| crystal | space group | system | functional | distance between Ca and its nearest O neighbour [Å] | bond-stretching force constant k between Ca and its nearest O neighbor [eV/Å²] | separation of calcium from its 2nd nearest neighbouring oxygen atom [Å] | k_stretch(Ca–O) for the 2nd closest O atom to Ca [eV/Å²] | distance between Ca and its 3rd closest O neighbor [Å] | Ca–O stretching force constant for the 3rd nearest O atom [eV/Å²] |
|---|---|---|---|---|---|---|---|---|---|
| monoclinic HfO2 | P21/c | Ca on Hf's site, charge -2 | GGA-PBEsol | 2.18 | 5.2 | 2.19 | 4.7 | 2.25 | 3.8 |